{"compound": "IrF6* on H-precovered Ir(211), 5.5 H nm⁻²", "system": "1.09 nm² cell", "method": "RPBE//rev-vdW-DF2", "remark": "the same calculation in rev-vdW-DF2 missed its lab check on clean surfaces; an adsorbed state may be short-lived; it binds differently on the clean surface", "coverage-induced change in adsorption energy from the clean surface (positive if weaker) [eV]": 0.90}
{"compound": "NH2 adsorbed on Ru(10-15) precovered with 1.8 (Cp) per nm²", "system": "1.69 nm² cell", "method": "r2SCAN+rVV10//rev-vdW-DF2", "remark": "the same calculation in rev-vdW-DF2 missed its lab check on clean surfaces; the clean surface's cell may differ in width", "coverage-induced change in adsorption energy from the clean surface (positive if weaker) [eV]": 0.17}
{"compound": "MoBr4 adsorbed on Mo(110) precovered with 10.7 Si per nm²", "system": "1.12 nm² cell", "method": "rev-vdW-DF2", "remark": "this method missed its lab check on clean surfaces; an adsorbed state may be short-lived; it may split as it lands; the clean surface was searched harder than the layer", "coverage-induced change in adsorption energy from the clean surface (positive if weaker) [eV]": 3.82}
{"compound": "RhCl(PF3)2* on O-precovered Rh(111), 10.2 O nm⁻²", "system": "1.57 nm² cell", "method": "optB88-vdW//rev-vdW-DF2", "remark": "the same calculation in rev-vdW-DF2 missed its lab check on clean surfaces; it may split as it lands", "coverage-induced change in adsorption energy from the clean surface (positive if weaker) [eV]": 0.98}